[PET-MAD-S 1.6 (machine-learned potential)] tantalum phosphide (TaP) [P-6m2, no. 187]: cell volume per atom = 15.7 Å³ per atom
[PBE] Hf1 N1 Zr1 [Cmmm, no. 65], -2.4% (100) biaxial strain: cell volume per atom = 15.3 Å³ per atom